Task: estimate the r²SCAN result for cubic Ti<sub>3</sub>Ag (Pm-3n).
Answer: plasma frequency 2.17 eV, rms Fermi velocity 1.66 ×10⁵ m/s and resistivity times mean free path 18.5 ×10⁻¹⁶ Ω m²

Task: estimate the r²SCAN result for HoCrB4 (Pbam) (remark: metallic, and in good metals electrons carry most of the heat).
Answer: bulk over shear modulus 0.97, longitudinal sound speed 8.19 km/s, transverse sound speed 5.40 km/s, mean sound speed 5.91 km/s, Debye temperature 825 K and minimum lattice thermal conductivity 2.3 W/(m K)

Task: estimate the r²SCAN result for tetragonal Ca<sub>2</sub>CuO<sub>2</sub>Cl<sub>2</sub> (CCOC) (I4/mmm).
Answer: mean spins with what they induce (Cu) 0.63 μB

Task: estimate the r²SCAN result for monoclinic Pd<sub>3</sub>Se<sub>4</sub> (C2/m).
Answer: shear modulus 24.3 GPa, Young's modulus 66.2 GPa, Poisson ratio 0.36, density 7.65 g/cm³, hydrostatic bulk modulus 79.4 GPa and universal anisotropy index 0.69

Task: estimate the r2SCAN+rVV10 result for monoclinic TlCdVO<sub>4</sub> (P2<sub>1</sub>/m).
Answer: electron mass within layers 1.8 m_e, electron density of states mass 3.4 m_e, effective density of conduction states at 300 K 1.6e+20 per cm³, distance to the next conduction band 0.00 eV, hole mass 1.2 m_e and hole mass within layers 1.8 m_e

Q: What does r2SCAN+U shifted to the HSE06 gap give for hexagonal Li<sub>5</sub>MnOF<sub>5</sub> (P-6m2)?
A: The onset of direct absorption at 1 per μm is 3.84 eV, the computed onset above band gap is 0.27 eV, the onset of direct absorption at 10 per μm is 6.23 eV, the direct absorption at 589 nm is 0.00 per μm and the efficiency of an ideal solar cell 0.5 μm thick by direct absorption is 0.2 %.

Q: What does HSE give for triclinic C<sub>14</sub>H<sub>18</sub>Cl<sub>2</sub>N<sub>2</sub>Pd (P-1)?
A: The computed band gap is 4.10 eV.

Q: What does r²SCAN give for Ba2Cd(BO3)2 (C2/m)?
A: The electrons per atom (filled shells, Ba 5p) is 5.9, the band centre from the valence band top (filled shells, Ba 5p) is -10.60 eV, the electrons per atom (filled shells, Cd 4d) is 9.9, the band centre from the valence band top (filled shells, Cd 4d) is -6.51 eV, the electrons per atom (filled shells, B 2p) is 1.1 and the band centre from the valence band top (filled shells, B 2p) is -3.97 eV.